Simulation summary

Formula; System; Theory; Remark; Infrared intensity (per cell, field normal to the surface) [km/mol]
amorphous SiO2 surface with 4.1 OH groups per nm²; "band of the Si-O stretch of OH bonded to Si (mixed with the motion of the slab's own bonds; 4 modes per cell) at the reacting site after the step O-H* + SiMe3(NEt2) → O-SiMe2(NEt2)* + CH4, 1.5 nm² cell"; r2SCAN+rVV10; "not checked against measurements; one small patch, and a learned potential made the glass; the product may have lower forms"; 160
amorphous InGaZnO4 surface with 6.9 OH groups per nm²; "band of the bend of OH bonded to two Zn (the highest in wavenumber of 3 such; one mode per cell) at the reacting site before the step O-MoO2Cl* + H2O → O-MoO2(OH)* + HCl (earlier: MoO2Cl2 binds at O-H and loses Cl as HCl), 1.2 nm² cell"; rev-vdW-DF2; "not checked against measurements; one small patch, and a learned potential made the glass"; 3.8
H-passivated Si(100)-2×1 surface made up of H–Si–Si–H dimers; "band of the antisymmetric C-H stretch of CH2 bonded to two C (mixed with the antisymmetric C-H stretch of CH2 bonded to C and Si; one mode per cell) at the reacting site after the step Si-H* + Si(nPr)(OMe)3 → Si-Si(nPr)(OMe)2* + MeOH, 1.2 nm² cell"; r2SCAN+rVV10; "not checked against measurements; the product may have lower forms"; 0.7
adsorbate-free Ru(0001); band of the antisymmetric C-H stretch of CH3 bonded to two Ru (one mode per cell) at the reacting site after the step AlMe3 → AlMe2* + Me*, 1.0 nm² cell; r2SCAN+rVV10; "not checked against measurements; the product may have lower forms"; 0.1